Simulation summary

[G0W0@r²SCAN + r²SCAN relaxation energies] HfZrO₄ [Cmmm, No. 65], Cu at the Zr position (Cu_Zr) (remark: less sure for a partly filled d or f shell; the host's gap may be too narrow; a doubtful quasiparticle; not converged with the cell's size; not checked against measurements): (2-/3-) thermodynamic transition level above the valence band edge = 4.95 eV
[hybrid DFT (HSE06)] beta-Ga₂O₃ [C2/m, No. 12], vacancy–Ca complex (Va_Ga–Ca_Ga), occupying the Ga(4 O, mean 1.84 Å) and Ga(6 O, mean 2.00 Å) sites, net magnetization 2 μB in charge state +2 and 1 μB in charge state +1, metastable configuration in charge states +2 and +1 (remark: one charge is never the lowest (negative U); the same atoms are lower as another defect; may be a broken-symmetry spin state): (2+/+) thermodynamic transition level above the valence band edge = 0.21 eV, (2+/+) thermodynamic transition level below the conduction band edge = 4.00 eV